amorphous InGaZnO4, O atom (bonded to 3 In and 1 Zn; 3.34 Å from the defect) at an O vacancy (charge 0; the missing O was bonded to 1 In, 1 Ga and 1 Zn; nearest metals Ga at 1.7 Å, Zn at 1.8 Å, In at 2.4 Å, Zn at 3.2 Å and In at 3.4 Å)
functional: DFT-r2SCAN
remark: not checked against measurements; a learned potential made the glass; with the core hole its sign may differ
O 1s XPS binding energy shift (initial-state approximation) referenced to the mean of all O sites in the defect-free film: -0.14 eV
initial-state O 1s core-level binding energy shift relative to the same atom in the defect-free structure: 0.06 eV

reaction Co(Me-amd)2* + H* → Co(Me-amd)* + HMe-amd* on Al/Co-terminated CoAl(110), HMe-amd: N,N'-dimethylacetamidine, Me-amd: N,N'-dimethylacetamidinate
functional: rev-vdW-DF2
remark: this method missed its lab check; the saddle has no imaginary mode on a rigid slab; the program warned about an electronic state; the saddle is only one stage's, and another may be higher; DFT didn't follow the whole path
E_act vs. separately adsorbed reactants: 2.00 eV

Er-substituted m-phase Hf0.5Zr0.5O2 (P21/c) with an Er cation fraction of 6.25% and a compensating O-vacancy fraction of 1.56%, fully relaxed, single Hf15Zr15Er2O63 SQS
functional: DFT-r2SCAN
remark: not checked against measurements
E − E_Pca2_1: -47.2 meV per formula unit

reaction 7 CoSi(s) + Co(Me-amd)2(g) → 4 Co2Si(s) + Si3N4(s) + 7/2 C(s) + 9/2 CH4(g), Me-amd: N,N'-dimethylacetamidinate
functional: RPBE//rev-vdW-DF2
remark: this method missed its lab check, putting depositions too far uphill
ΔE_elec of reaction: -7.73 eV
Gibbs free energy change at 200 °C for gaseous reactants and products each at 1 bar: -9.45 eV
Gibbs free energy change at 300 °C for gaseous reactants and products each at 1 bar: -9.73 eV
Gibbs free energy change at 400 °C for gaseous reactants and products each at 1 bar: -10.01 eV

a-Ta2O5 with an OH site density of 4.7 sites/nm², reaction C6H6N* + H2 → aniline + H* at a full inhibitor layer of aniline (bound by aniline + OH* → C6H6N* + H2O; 3.9 per nm²), in-plane cell area 1.27 nm², pressure of the gas 10 Pa
functional: transition-state theory on rev-vdW-DF2//r2SCAN+rVV10
remark: r2SCAN+rVV10 missed its lab check on layers' densities and losses; one patch of a glass that a learned potential made; the slab has a lower form
activation energy of the reaction from the adsorbed state, from the local Arrhenius slope at 250 °C: 1.22 eV
log10 of the first-order rate constant for reaction of the adsorbed species, in s⁻¹, at 250 °C: -0.3
log10 of the back-reaction rate constant in s⁻¹ at 250 °C: 10.2
log10 of the reaction probability at 250 °C: -14.8

alpha-quartz SiO2 [P3_221, no. 154], Cr incorporated on the Si sublattice, charge -1, spin 3/2, about C2 symmetry, nucleus: O with 2 Si at 1.61 to 1.63 Å, 4.4 Å from the atom with the most spin, mean of 2 alike
functional: r2SCAN on HSE06 geometries
quadrupolar coupling constant χ of oxygen-17: -4.76 MHz
N↑ − N↓ in the atom's Voronoi cell: 0.002 electrons

gaseous SiH3Me, name: methylsilane
functional: r2SCAN-D4//ωB97X-D3(BJ)
remark: not checked against measurements
vertical ionization potential: 11.45 eV
IP_ad: 10.27 eV

near-interface O vacancy with 2 N substituted for 2 O beside it, for amorphous Al2O3 on amorphous InGaZn4O7, 0.2 Å from interface 1 on the amorphous Al2O3 side
functional: DFT-r2SCAN
remark: one site in one model; the glass itself may hold the carrier; includes a wider rearrangement of the stack; the same calculation in HSE06 missed its lab check
E(+3/+2) − EV, with EV of amorphous InGaZn4O7: 0.68 eV
E(+2/0) − EV, with EV of amorphous InGaZn4O7: 1.00 eV

baddeleyite (ZrO2), Te incorporated on the O sublattice, O site type: 4 × Zr at mean 2.21 Å, spin polarization 1 μB at q = +3 and 0 μB at q = +2, metastable minimum used for q = +2
functional: DFT-r2SCAN
remark: it has rearranged away from the named sites; one charge is never the lowest (negative U); such values missed their lab check
lattice relaxation energy in charge state +3, starting from the relaxed structure of charge state +2: 1.05 eV
Huang–Rhys factor on the q = +3 potential energy surface, starting from the q = +2 structure: 32
accepting-mode phonon energy ħΩ for charge state +3, along the +3/+2 configuration coordinate: 27 meV
lattice relaxation energy in charge state +2, starting from the relaxed structure of charge state +3: 1.20 eV
Huang–Rhys factor on the q = +2 potential energy surface, starting from the q = +3 structure: 37
accepting-mode phonon energy ħΩ for charge state +2, along the +3/+2 configuration coordinate: 28 meV

Al2Ti [Cmmm, no. 65], exact stoichiometry, axes chosen so that b > a
functional: r2SCAN + transition-state theory with r2SCAN vibrations
remark: this method missed its lab check on diffusion in compounds; a lower path may exist
activation energy for net-transport (non-tracer) diffusion of Al along the c axis at 300 °C: 2.91 eV
log₁₀ of the c-axis Al diffusivity for net mass transport (not the tracer diffusivity) in cm²/s at 100 °C: -40.8
log₁₀ of the c-axis Al diffusivity for net mass transport (not the tracer diffusivity) in cm²/s at 300 °C: -27.1
log₁₀ of the c-axis Al diffusivity for net mass transport (not the tracer diffusivity) in cm²/s at 400 °C: -23.3
frequency factor D0 for net transport of aluminum along c, as distinct from tracer diffusion: 0.03 cm²/s
activation volume for net-transport (non-tracer) diffusion of Al along the c axis: 0.90 atomic volumes

[1-100](11-23) STGB of hcp Os
functional: DFT-r2SCAN
radius of the largest sphere that contains no nucleus: 2.10 Å

AlH2Br_ads → AlHBr_ads + H_ads on aluminum-terminated Al3Ti(110)
functional: harmonic transition-state theory on r2SCAN+rVV10//rev-vdW-DF2
remark: the same calculation in rev-vdW-DF2 missed its lab check on barriers
log10 k_fwd (s⁻¹) at 200 °C: 9.3
log10 k_fwd (s⁻¹) at 300 °C: 10.0
log10 k_fwd (s⁻¹) at 400 °C: 10.6
log₁₀(k_−1/s⁻¹), reverse step, per site with θ = 1 for each reacting adsorbate, T = 300 °C: 10.2
base-10 logarithm of the reactive sticking coefficient at 300 °C: 0.0

Al at the Σ3(112)[1-10] symmetric tilt GB in fcc Cu, occupying Cu lattice sites, 1.6 solutes per nm²
functional: LAK + Landauer transport
remark: the same calculation in r2SCAN missed its lab check on pure metals' clean boundaries; may not be converged
excess specific resistance relative to the clean boundary: 0.034 fΩ m²
AR: 0.143 fΩ m²
mean probability of electron backscattering at the interface: 13.8 %
areal Landauer conductance: 0.9696 ×10¹⁵ S/m²

Si dangling bond (backed by two O and one Ge) near the interface of SiO2 on Ge(001), 1.1 Å into the amorphous SiO2 from interface 2, total charge +1, reaction: Si-H + H in a bond of the channel → bare Si + H2
functional: DFT-r2SCAN
remark: one path at one site in one model; the bonds that change differ from those named; the same calculation in HSE06 missed its lab check
ΔE_rxn: -0.45 eV

Ce-doped antipolar orthorhombic Pbca Hf0.25Zr0.75O2 with 6.25% of the cation sites occupied by Ce, fully relaxed, single Zr23Hf7Ce2O64 SQS
functional: DFT-r2SCAN
remark: not checked against measurements
theoretical electronic band gap (counting any defect levels): 2.47 eV

gaseous WHF2, name: difluorohydridotungsten
functional: binary-encounter-Bethe (BEB) theory on Hartree-Fock orbitals with an ωB97M-V threshold
remark: not checked against measurements; Hartree-Fock's electronic state may differ from DFT's; a ground state's spin is unsure
maximum total ionisation cross section by electron impact: 6.82 Å²
electron ionization (EI) cross-section peak energy: 93 eV

clean Mo(110), reaction [C5H13O2Si]* + Ru(tmm)(CO)3 → [C5H13O2Si]Ru(tmm)(CO)2* + CO (Ru(tmm)(CO)3 = tricarbonyl(trimethylenemethane)ruthenium) at a full inhibitor layer of trimethoxy(propyl)silane (bound by Si(nPr)(OMe)3 → SiC5H13O2* + CH2O* + ½ H2; 2.0 per nm²), in-plane cell area 1.54 nm², pressure of the gas 10 Pa
functional: transition-state theory on rev-vdW-DF2//r2SCAN+rVV10
remark: not checked against measurements; from a constrained structure, not a true saddle; the final products' energy is unknown; with estimated vibrations
log10 of the net turnover frequency in s⁻¹ at 150 °C, neglecting competing reactions: -19.6
log10 of the net turnover frequency in s⁻¹ at 250 °C, neglecting competing reactions: -16.5
log10 of the net turnover frequency in s⁻¹ at 350 °C, neglecting competing reactions: -14.3

Σ19 (532)[-111] symmetric tilt grain boundary in CsCl-type IrAl
functional: PBEsol + Landauer transport
remark: the same calculation in r2SCAN missed its lab check on pure metals' clean boundaries; may not be converged
AR: 5.90 fΩ m²
mean probability of electron backscattering at the interface: 65.9 %
areal Landauer conductance: 0.1117 ×10¹⁵ S/m²

the reaction CH3CHCH* → CH2CHCH* + H* on Hf/N-terminated HfN(100)
functional: optB88-vdW//rev-vdW-DF2
remark: not checked against measurements; the program warned about an electronic state
reaction energy for separately adsorbed reactants and products: -0.27 eV

ion-pair production in the gas phase (e + WF3Cl3 → WF3Cl2⁺ + Cl⁻ + e)
functional: ωB97M-V//ωB97X-D3(BJ)
remark: not checked against measurements
0 K thermochemical limit for the reaction: 7.77 eV

one excess In atom in amorphous Si-rich silicon nitride (SiN) hydrogenated to 13 at.% H, averaged over cells with only the lowest-energy site of each counted
functional: r2SCAN+rVV10 on r2SCAN geometries
remark: not checked against measurements; the glass is a bond-switching model; a charge between them is left out, as it didn't stay on the guest; inside a band
(+3/+1) charge transition level above the VBM: -0.38 eV

LiNbO3 [R3c, no. 161], LiNbO3-type phase, biaxial tension in (0001), εxx = εyy, σzz = 0, z normal to the plane
functional: DFT-r2SCAN
smallest elastic wave modulus when biaxially strained by 4%: 22.6 GPa

4H-SiC, Sr incorporated on the Si sublattice, 4H, Si(k) site, q = -2, free-carrier scattering neglected, directionally averaged
functional: PBEsol (partly with r2SCAN force constants) + T-matrix and Boltzmann transport
remark: the same calculation in r2SCAN missed its lab check on dopants that give free carriers; the defect's scattering is probably a little low; may not be converged in the phonon mesh; rough, as it's largely extrapolated to long waves; from a small supercell, whose images affect the defect strongly
κph (T = 300 K, n_def = 1 × 10²¹ cm⁻³): 41.7 W/(m K)

fluorine-modified β-Si3N4(10-10), obtained from the clean surface by replacing 3.0 N/nm² with 3 F apiece, reaction N(surface) + 3/2 F2(g) → 3 F(surface) + 1/2 N2(g), A = 1.32 nm² per surface cell
functional: HSE06//r2SCAN+rVV10
remark: not checked against measurements; a rebuilt layer, which a real surface needn't reach
coverage-averaged reaction energy, 0 → this coverage: -13.72 eV